Simulation summary

Crystal  System  Method  Remark  Result
β-Si3N4(0001) with 6.0 NH2 and 6.0 NH per nm²  reaction N-GaMe2* + NH3 + NH3 → N-GaMe(NH2)* + CH4 + NH3 (co-reactant's ligand exchange; following N-H* + GaMe3 → N-GaMe2* + CH4; the grafted Ga is bonded to one N and one NH2 of the surface), 1.50 nm² cell  transition-state theory on rev-vdW-DF2//r2SCAN+rVV10  r2SCAN+rVV10 missed its lab check on barriers  common logarithm of the rate coefficient in s⁻¹ for reaction from the adsorbed state at T = 100 °C -8.4; common logarithm of the rate coefficient in s⁻¹ for reaction from the adsorbed state at T = 200 °C -4.4; common logarithm of the rate coefficient in s⁻¹ for reaction from the adsorbed state at T = 300 °C -1.7; common logarithm of the rate coefficient in s⁻¹ for reaction from the adsorbed state at T = 400 °C 0.1
clean Si(001) 2×1  reaction SiH2Br2(g) → SiH2Br* + Br* (dissociative adsorption; the two halves go to the two atoms of one dimer) at whichever two nearby dimer atoms give the lowest path (bare Si and bare Si), 2.36 nm² slab cell  transition-state theory on rev-vdW-DF2//r2SCAN+rVV10  r2SCAN+rVV10 missed its lab check on barriers  log10 of the rate coefficient in s⁻¹ for crossing the barrier out of the adsorbed state at 800 °C 11.4; log10 of the rate coefficient in s⁻¹ for crossing the barrier out of the adsorbed state at 1000 °C 11.5